Compound, Space group, Theory, V/N [Å3/atom]
TiNb3C4 (titanium niobium carbide), "R-3m, no. 166", DFT-r2SCAN, 11
GaSr2SbO6, "I4/m, no. 87", DFT-r2SCAN, 12